Computed values

DFT-r2SCAN run on K4Ru2OF10 (I4/mmm) finished: volume = 16 Å³/atom
r2SCAN+U run on Fr2RbCeCl6 (Fm-3m) finished: volume = 40 Å³/atom
r2SCAN+rVV10 run on C13H7Cl3O2 (P-1) finished: nearest neighbours (C–H) = 1.08 Å, nearest neighbours (C–O) = 1.21 Å, nearest neighbours (C–C) = 1.38 Å, nearest neighbours (C–Cl) = 1.73 Å
r2SCAN+U run on KNiTc2O8 (C2/m) finished: states at the Fermi level = 0.27 per eV per atom